Computed values

According to ωB97X-D3(BJ), gaseous GeMe(vinyl) (name: methyl(vinyl)germanium) has a zero-point energy of 2.112 eV. At the ωB97X-D3(BJ) level, gaseous InH(OtBu)⁺ (singlet, cation of: (tert-butoxo)hydridoindium) shows a zero-point energy of 3.602 eV. According to ωB97X-D3(BJ), gaseous MoCl5(NHMe) (name: pentachloro(methylamido)molybdenum) has a zero-point energy of 1.685 eV. According to ωB97X-D3(BJ), gaseous Hf(NH2)2(NMe2)2⁺ (doublet, cation of: diamidobis(dimethylamido)hafnium) has a zero-point energy of 5.771 eV. At the ωB97X-D3(BJ) level, gaseous Cr(CO)5⁻ (doublet, anion of: pentacarbonylchromium) shows a zero-point energy of 1.135 eV. According to ωB97X-D3(BJ), gaseous SiHF (name: fluorosilylene) has a zero-point energy of 0.232 eV. According to ωB97X-D3(BJ), gaseous tBuCl (name: tert-butyl chloride) has a zero-point energy of 3.356 eV. At the ωB97X-D3(BJ) level, gaseous Ta(O)Me2⁺ (singlet, cation of: dimethyloxotantalum) shows a zero-point energy of 1.985 eV. At the ωB97X-D3(BJ) level, gaseous Ir(PF3)4⁻ (singlet, anion of: tetrakis(trifluorophosphine)iridium) shows a zero-point energy of 1.147 eV. At the ωB97X-D3(BJ) level, gaseous ZrCl3(SMe) (name: trichloro(methanethiolato)zirconium) shows a zero-point energy of 1.178 eV. According to ωB97X-D3(BJ), gaseous FeI2(CO)3 (name: tricarbonyldiiodoiron) (remark: a ground state's spin is unsure) has a zero-point energy of 0.702 eV. According to ωB97X-D3(BJ), gaseous SrF⁺ (singlet, cation of: strontium monofluoride) has a zero-point energy of 0.036 eV and a harmonic wavenumber of 576 cm-1.